Simulation summary

Task: estimate the optPBE-vdW result for RuCuBi2O6 (#146) (at a pressure of 4 GPa) (remark: not the ground state).
Answer: DOS near E_F (about ±0.2 eV) 0.391 states/eV per atom, spin polarization ratio near the Fermi energy 1.40 % and maximum atom-resolved spin moment 1.466 μB

Q: What does LDA give for CaTiNbIr2 (#119)?
A: The DOS near E_F (about ±0.2 eV) is 0.623 states/eV per atom.